Nb$_4$InAlC$_2$ (space group No. 38)
functional: PBEsol
calculated energy gap: 0.00 eV

Cu2CdPbTe4 (space group Fmm2)
functional: HSE06
calculated energy gap: 0.00 eV